Calculations on bis(N,N'-diisopropylacetamidinato)manganese adsorbed on a full inhibitor layer of (dimethylamino)trimethylsilane (bound by SiMe3(NMe2) + H* → SiC3H9* + C2H7N; 2.8 per nm²) on amorphous SiO2 with 4.1 OH per nm² (1.45 nm² cell) with transition-state theory on HSE06-D3(BJ)//r²SCAN+rVV10 (remark: not checked against measurements; one patch of a glass that a learned potential made; the slab has a lower form; with estimated vibrations) yield an activation energy for molecular desorption from the Arrhenius equation at 250 °C of 0.81 eV, a common logarithm of k_des in s⁻¹ for the molecularly adsorbed species leaving intact at 150 °C of 10.2 and a common logarithm of k_des in s⁻¹ for the molecularly adsorbed species leaving intact at 250 °C of 12.1.

With transition-state theory on r²SCAN+rVV10, we obtain for H2 adsorbed on β-Si3N4(0001) with 6.0 OH and 6.0 NH per nm², carrying the product of O-H* + Ru(EtCp)(NC4H4) → O-Ru(EtCp)* + pyrrole (surface cell area 1.50 nm²) (remark: not checked against measurements; the slab has a lower form) an activation energy for molecular desorption from the Arrhenius equation at 250 °C of 0.52 eV, a log10 of the frequency factor for molecular desorption in s⁻¹ at 250 °C of 15.3, a common logarithm of k_des in s⁻¹ for the molecularly adsorbed species leaving intact at 150 °C of 9.0, a common logarithm of k_des in s⁻¹ for the molecularly adsorbed species leaving intact at 250 °C of 10.2, a common logarithm of k_des in s⁻¹ for the molecularly adsorbed species leaving intact at 350 °C of 11.0 and a common logarithm of k_des in s⁻¹ for the molecularly adsorbed species leaving intact at 450 °C of 11.6.

Calculations on bis(ethylcyclopentadienyl)ruthenium adsorbed on a full inhibitor layer of pyridine (bound by pyridine → C5H4N* + H*; 2.0 per nm²), less one molecule per cell, on amorphous MoO3 with 4.1 OH per nm² (a model of molybdenum's native oxide) (1.46 nm² cell) with transition-state theory on optB88-vdW//r²SCAN+rVV10 (remark: not checked against measurements; one patch of a glass that a learned potential made; with estimated vibrations) yield an activation energy for molecular desorption from the Arrhenius equation at 250 °C of 1.07 eV, a common logarithm of k_des in s⁻¹ for the molecularly adsorbed species leaving intact at 150 °C of 5.5, a common logarithm of k_des in s⁻¹ for the molecularly adsorbed species leaving intact at 250 °C of 8.0 and a common logarithm of k_des in s⁻¹ for the molecularly adsorbed species leaving intact at 350 °C of 9.6.

With transition-state theory on optB88-vdW//r²SCAN+rVV10, we obtain for MoF6 adsorbed on a full inhibitor layer of pyridine (bound by pyridine → C5H4N* + ½ H2; 4.6 per nm²), less one molecule per cell, on pristine Mo(110) (surface cell area 1.54 nm²) (remark: not checked against measurements; the inhibitors move aside, over an unknown barrier; with estimated vibrations) an activation energy for molecular desorption from the Arrhenius equation at 400 °C of 2.42 eV, a common logarithm of k_des in s⁻¹ for the molecularly adsorbed species leaving intact at 250 °C of -7.1, a common logarithm of k_des in s⁻¹ for the molecularly adsorbed species leaving intact at 400 °C of -1.9 and a common logarithm of k_des in s⁻¹ for the molecularly adsorbed species leaving intact at 550 °C of 1.4.

With transition-state theory on rev-vdW-DF2//r²SCAN+rVV10, we obtain for bis(cyclopentadienyl)cobalt adsorbed on a full inhibitor layer of acetylacetone (enol) (bound by Hacac → C5H7O2* + ½ H2; 2.5 per nm²) on pristine Ru(0001) (surface cell area 1.57 nm²) (remark: not checked against measurements; with estimated vibrations) an activation energy for molecular desorption from the Arrhenius equation at 250 °C of 0.79 eV, a common logarithm of k_des in s⁻¹ for the molecularly adsorbed species leaving intact at 150 °C of 7.1, a common logarithm of k_des in s⁻¹ for the molecularly adsorbed species leaving intact at 250 °C of 8.9 and a common logarithm of k_des in s⁻¹ for the molecularly adsorbed species leaving intact at 350 °C of 10.1.

Calculations on MoO2Cl2 adsorbed on a full inhibitor layer of aniline (bound by aniline → C6H6N* + H*; 1.7 per nm²), less one molecule per cell, on bare amorphous HfO2 surface (surface cell area 1.19 nm²) with transition-state theory on rev-vdW-DF2//r²SCAN+rVV10 (remark: not checked against measurements; one patch of a glass that a learned potential made; the reference layer relaxed to a lower form; with estimated vibrations) yield an activation energy for molecular desorption from the Arrhenius equation at 400 °C of 1.56 eV, a common logarithm of k_des in s⁻¹ for the molecularly adsorbed species leaving intact at 250 °C of 1.9, a common logarithm of k_des in s⁻¹ for the molecularly adsorbed species leaving intact at 400 °C of 5.3 and a common logarithm of k_des in s⁻¹ for the molecularly adsorbed species leaving intact at 550 °C of 7.4.

Calculations on H2 adsorbed on TiN(111), with a full layer of O in the places of the next N, and H on one O in three, carrying the product of O-H* + Mo(MeCp)(CO)2(NO) → O-Mo(CO)2(NO)* + MeCpH (surface cell area 0.93 nm²) with transition-state theory on r²SCAN+rVV10 (remark: not checked against measurements) yield an activation energy for molecular desorption from the Arrhenius equation at 250 °C of 0.01 eV, a log10 of the frequency factor for molecular desorption in s⁻¹ at 250 °C of 12.9, a common logarithm of k_des in s⁻¹ for the molecularly adsorbed species leaving intact at 150 °C of 12.7, a common logarithm of k_des in s⁻¹ for the molecularly adsorbed species leaving intact at 250 °C of 12.8, a common logarithm of k_des in s⁻¹ for the molecularly adsorbed species leaving intact at 350 °C of 12.8 and a common logarithm of k_des in s⁻¹ for the molecularly adsorbed species leaving intact at 450 °C of 12.8.

Calculations on tetrakis(dimethylamido)hafnium adsorbed on a full inhibitor layer of acetone (bound by acetone → C3H5O* + ½ H2; 4.7 per nm²), less one molecule per cell, on pristine W(110) (surface cell area 1.48 nm²) with transition-state theory on optB88-vdW//r²SCAN+rVV10 (remark: not checked against measurements; with estimated vibrations) yield an activation energy for molecular desorption from the Arrhenius equation at 250 °C of 0.98 eV, a common logarithm of k_des in s⁻¹ for the molecularly adsorbed species leaving intact at 150 °C of 7.4, a common logarithm of k_des in s⁻¹ for the molecularly adsorbed species leaving intact at 250 °C of 9.6 and a common logarithm of k_des in s⁻¹ for the molecularly adsorbed species leaving intact at 350 °C of 11.1.

With transition-state theory on rev-vdW-DF2//r²SCAN+rVV10, we obtain for tricarbonyl(trimethylenemethane)ruthenium adsorbed on pristine Ta(110) (surface cell area 1.23 nm²) (remark: this method missed its lab check on desorption; the adsorbed molecule has a nearly broken bond) an activation energy for molecular desorption from the Arrhenius equation at 250 °C of 7.15 eV, a common logarithm of k_des in s⁻¹ for the molecularly adsorbed species leaving intact at 150 °C of -64.9, a common logarithm of k_des in s⁻¹ for the molecularly adsorbed species leaving intact at 250 °C of -48.6, a common logarithm of k_des in s⁻¹ for the molecularly adsorbed species leaving intact at 350 °C of -37.5 and a common logarithm of k_des in s⁻¹ for the molecularly adsorbed species leaving intact at 450 °C of -29.6.

Calculations on MoCl5 adsorbed on a full inhibitor layer of (dimethylamino)trimethylsilane (bound by SiMe3(NMe2) → SiC5H14N* + ½ H2; 1.9 per nm²), less one molecule per cell, on bare cubic TaN(100), distorted (1.54 nm² cell) with transition-state theory on rev-vdW-DF2//r²SCAN+rVV10 (remark: not checked against measurements; its electronic state is in doubt; the ideal slab's distortion is peculiar to this cell; with estimated vibrations) yield an activation energy for molecular desorption from the Arrhenius equation at 400 °C of 6.83 eV, a common logarithm of k_des in s⁻¹ for the molecularly adsorbed species leaving intact at 250 °C of -46.2, a common logarithm of k_des in s⁻¹ for the molecularly adsorbed species leaving intact at 400 °C of -31.5 and a common logarithm of k_des in s⁻¹ for the molecularly adsorbed species leaving intact at 550 °C of -22.2.

Calculations on tris(acetylacetonato)ruthenium adsorbed on hydroxylated m-ZrO2(-111) slab carrying 4.5 bridging OH per nm² (surface cell area 1.33 nm²) with transition-state theory on r²SCAN+rVV10 (remark: not checked against measurements; a lower, reacted state exists) yield an activation energy for molecular desorption from the Arrhenius equation at 250 °C of 1.25 eV, a log10 of the frequency factor for molecular desorption in s⁻¹ at 250 °C of 20.6, a common logarithm of k_des in s⁻¹ for the molecularly adsorbed species leaving intact at 150 °C of 5.7, a common logarithm of k_des in s⁻¹ for the molecularly adsorbed species leaving intact at 250 °C of 8.6, a common logarithm of k_des in s⁻¹ for the molecularly adsorbed species leaving intact at 350 °C of 10.5 and a common logarithm of k_des in s⁻¹ for the molecularly adsorbed species leaving intact at 450 °C of 11.9.

With transition-state theory on rev-vdW-DF2//r²SCAN+rVV10, we obtain for bis(cyclopentadienyl)nickel adsorbed on a full inhibitor layer of aniline (bound by aniline → C6H6N* + ½ H2; 5.4 per nm²), less one molecule per cell, on pristine Cu(111) (surface cell area 1.48 nm²) (remark: not checked against measurements; with estimated vibrations) an activation energy for molecular desorption from the Arrhenius equation at 250 °C of 0.41 eV, a common logarithm of k_des in s⁻¹ for the molecularly adsorbed species leaving intact at 150 °C of 11.8 and a common logarithm of k_des in s⁻¹ for the molecularly adsorbed species leaving intact at 250 °C of 12.8.

Calculations on MoOCl4 adsorbed on 2×1-reconstructed Ge(100) with both atoms of each dimer terminated by one H apiece (surface cell area 1.28 nm²) with transition-state theory on HSE06-D3(BJ)//r²SCAN+rVV10 (remark: not checked against measurements; an electron probably moves on adsorption; its electronic state is in doubt) yield an activation energy for molecular desorption from the Arrhenius equation at 250 °C of 1.08 eV, a common logarithm of k_des in s⁻¹ for the molecularly adsorbed species leaving intact at 150 °C of 3.3, a common logarithm of k_des in s⁻¹ for the molecularly adsorbed species leaving intact at 250 °C of 5.8, a common logarithm of k_des in s⁻¹ for the molecularly adsorbed species leaving intact at 350 °C of 7.5 and a common logarithm of k_des in s⁻¹ for the molecularly adsorbed species leaving intact at 450 °C of 8.6.

With transition-state theory on HSE06-D3(BJ)//r²SCAN+rVV10, we obtain for H2O adsorbed on a full inhibitor layer of ethanol (bound by EtOH + OH* → C2H5O* + H2O; 5.7 per nm²) on OH-covered wurtzite CoO(0001) (5.7 bridging OH/nm²) as a model for the native oxide on Co (surface cell area 1.40 nm²) (remark: r2SCAN+rVV10 missed its lab check on layers' densities and losses; includes a rearrangement of the surface; the reference surface relaxed to a lower form) an activation energy for molecular desorption from the Arrhenius equation at 250 °C of 0.70 eV, a common logarithm of k_des in s⁻¹ for the molecularly adsorbed species leaving intact at 150 °C of 9.2, a common logarithm of k_des in s⁻¹ for the molecularly adsorbed species leaving intact at 250 °C of 10.8, a common logarithm of k_des in s⁻¹ for the molecularly adsorbed species leaving intact at 350 °C of 11.8 and a common logarithm of k_des in s⁻¹ for the molecularly adsorbed species leaving intact at 450 °C of 12.6.

Calculations on MoO2Cl2 adsorbed on a full inhibitor layer of butylphosphonic acid (bound by BuPO3H2 → PC4H10O3* + ½ H2; 4.8 per nm²) on bare Pt(111) (1.67 nm² cell) with transition-state theory on r²SCAN+rVV10 (remark: not checked against measurements; with estimated vibrations) yield an activation energy for molecular desorption from the Arrhenius equation at 400 °C of 0.71 eV, a log10 of the frequency factor for molecular desorption in s⁻¹ at 400 °C of 17.4, a common logarithm of k_des in s⁻¹ for the molecularly adsorbed species leaving intact at 250 °C of 10.5, a common logarithm of k_des in s⁻¹ for the molecularly adsorbed species leaving intact at 400 °C of 12.1 and a common logarithm of k_des in s⁻¹ for the molecularly adsorbed species leaving intact at 550 °C of 13.0.

With transition-state theory on optB88-vdW//r²SCAN+rVV10, we obtain for MoO2Cl2 adsorbed on a full inhibitor layer of butylphosphonic acid (bound by BuPO3H2 → PC4H10O3* + ½ H2; 5.4 per nm²), less one molecule per cell, on bare Co(0001) (1.47 nm² cell) (remark: not checked against measurements; it binds more strongly between the inhibitors; rates may be too high at low temperature; with estimated vibrations) an activation energy for molecular desorption from the Arrhenius equation at 400 °C of 0.76 eV, a common logarithm of k_des in s⁻¹ for the molecularly adsorbed species leaving intact at 250 °C of 9.1, a common logarithm of k_des in s⁻¹ for the molecularly adsorbed species leaving intact at 400 °C of 10.7 and a common logarithm of k_des in s⁻¹ for the molecularly adsorbed species leaving intact at 550 °C of 11.8.

With transition-state theory on optB88-vdW//r²SCAN+rVV10, we obtain for bis(acetylacetonato)dioxomolybdenum adsorbed on a full inhibitor layer of bis(dimethylamino)dimethylsilane (bound by SiMe2(NMe2)2 + H* → SiC4H12N* + C2H7N; 1.8 per nm²) on amorphous Al2O3 with 7.2 OH per nm² (1.11 nm² cell) (remark: not checked against measurements; crowded by its periodic images; one patch of a glass that a learned potential made; the slab has a lower form; with estimated vibrations) an activation energy for molecular desorption from the Arrhenius equation at 250 °C of 0.92 eV, a common logarithm of k_des in s⁻¹ for the molecularly adsorbed species leaving intact at 150 °C of 7.6, a common logarithm of k_des in s⁻¹ for the molecularly adsorbed species leaving intact at 250 °C of 9.7 and a common logarithm of k_des in s⁻¹ for the molecularly adsorbed species leaving intact at 350 °C of 11.1.

Calculations on HfCl4 adsorbed on a full inhibitor layer of aniline (bound by aniline → C6H6N* + ½ H2; 3.4 per nm²), less one molecule per cell, on clean WC(0001) (W-terminated) (surface cell area 0.88 nm²) with transition-state theory on optB88-vdW//r²SCAN+rVV10 (remark: not checked against measurements; the layer has a lower form; with estimated vibrations) yield an activation energy for molecular desorption from the Arrhenius equation at 250 °C of 1.61 eV, a common logarithm of k_des in s⁻¹ for the molecularly adsorbed species leaving intact at 150 °C of -1.6, a common logarithm of k_des in s⁻¹ for the molecularly adsorbed species leaving intact at 250 °C of 2.0 and a common logarithm of k_des in s⁻¹ for the molecularly adsorbed species leaving intact at 350 °C of 4.5.